F-containing Σ = 17 (530)[001] symmetrical tilt boundary in BCC Mo, interstitially segregated, 3.46 solute atoms per square nanometre / r2SCAN (remark: the solute changed the boundary's structure) / shortest F-Mo distance: 2.21 Å / Bader charge of the F solute: -0.82 e / expansion normal to the boundary, relative to the clean one: 0.33 Å